Pd on the Hf site in O0.6667Hf0.3333 glass (average over sites) was studied in hybrid DFT (HSE06) (remark: this method missed its lab check; a learned potential made the glass), where its vertical trap level above the valence band edge for q = -3 → -2 equals 1.94 eV, its E_CBM − ε_vert(-3→-2) equals 3.68 eV, its vertical trap level above the valence band edge for q = -4 → -3 equals 2.30 eV and its E_CBM − ε_vert(-4→-3) equals 3.32 eV.

Holes in trigonal Mo3Te2S4 (P3m1, trigonal) was studied in HSE06 with spin–orbit coupling, where its maximum power factor divided by relaxation time at 300 K equals 0.32 ×10¹⁰ W/(m K² s), its maximum power factor divided by relaxation time at 600 K equals 0.70 ×10¹⁰ W/(m K² s) and its maximum power factor divided by relaxation time at 900 K equals 0.64 ×10¹⁰ W/(m K² s).

rhombohedral Ba-Pt-Au-Zn compound Ba6PtAu2Zn (R3, rhombohedral) was studied in DFT (r2SCAN), where its Vzz(Pt) equals -0.23 ×10²¹ V/m² and its asymmetry parameter η of the Pt EFG tensor equals 0.00.

orthorhombic La-Ga compound La2Ga (Immm, orthorhombic) was studied in DFT (r2SCAN), where its asymmetry parameter η of the La EFG tensor equals 0.57 and its asymmetry parameter η of the Ga EFG tensor equals 0.60.